{"compound": "Se-Ge-Sb glass (25 at.% Ge and 20 at.% Sb, balance Se)", "method": "r²SCAN with HSE06's shift", "remark": "a learned potential made the glass", "refractive index at 1550 nm": 3.398}
{"compound": "amorphous Sb49Se27Te24", "method": "r²SCAN with HSE06's shift", "remark": "a learned potential made the glass", "refractive index at 1550 nm": 4.637}
{"compound": "amorphous Ge20As8S72", "method": "r²SCAN with HSE06's shift", "remark": "a learned potential made the glass", "refractive index at 1550 nm": 2.097}
{"compound": "Te-Ga glass (23 at.% Ga, balance Te)", "method": "r²SCAN with HSE06's shift", "remark": "a learned potential made the glass", "refractive index at 1550 nm": 4.199}
{"compound": "Se-Sn-In-Te glass (11 at.% Sn, 7 at.% In and 6 at.% Te, balance Se)", "method": "r²SCAN with HSE06's shift", "remark": "a learned potential made the glass", "refractive index at 1550 nm": 2.990}
{"compound": "amorphous Sb24As18Te58", "method": "r²SCAN with HSE06's shift", "remark": "a learned potential made the glass", "refractive index at 1550 nm": 4.837}
{"compound": "amorphous Ge6Se94", "method": "r²SCAN with HSE06's shift", "remark": "a learned potential made the glass", "refractive index at 1550 nm": 2.613}
{"compound": "Se-Si-S-Ge glass (26 at.% Si, 13 at.% S and 5 at.% Ge, balance Se)", "method": "r²SCAN with HSE06's shift", "remark": "a learned potential made the glass", "refractive index at 1550 nm": 2.138}
{"compound": "amorphous Sb31Ge23P7Se39", "method": "r²SCAN with HSE06's shift", "remark": "a learned potential made the glass", "refractive index at 1550 nm": 4.314}
{"compound": "amorphous As23S40Se37", "method": "r²SCAN with HSE06's shift", "remark": "a learned potential made the glass", "refractive index at 1550 nm": 2.512}
{"compound": "Ge-Se-Si glass (40 at.% Se and 15 at.% Si, balance Ge)", "method": "r²SCAN with HSE06's shift", "remark": "a learned potential made the glass", "refractive index at 1550 nm": 3.601}
{"compound": "amorphous As50In10Ge8Se32", "method": "r²SCAN with HSE06's shift", "remark": "a learned potential made the glass", "refractive index at 1550 nm": 3.516}
{"compound": "amorphous Ge29Te46Se25", "method": "r²SCAN with HSE06's shift", "remark": "a learned potential made the glass", "refractive index at 1550 nm": 3.426}
{"compound": "Se-Ge-Te-Ga glass (28 at.% Ge, 14 at.% Te and 8 at.% Ga, balance Se)", "method": "r²SCAN with HSE06's shift", "remark": "a learned potential made the glass", "refractive index at 1550 nm": 2.878}
{"compound": "Se-Te-Ge-In glass (20 at.% Te, 13 at.% Ge and 8 at.% In, balance Se)", "method": "r²SCAN with HSE06's shift", "remark": "a learned potential made the glass", "refractive index at 1550 nm": 3.071}
{"compound": "Te-As-Sb glass (33 at.% As and 32 at.% Sb, balance Te)", "method": "r²SCAN with HSE06's shift", "remark": "a learned potential made the glass", "refractive index at 1550 nm": 5.091}
{"compound": "Se-Ge-As-In glass (15 at.% Ge, 12 at.% As and 7 at.% In, balance Se)", "method": "r²SCAN with HSE06's shift", "remark": "a learned potential made the glass", "refractive index at 1550 nm": 2.538}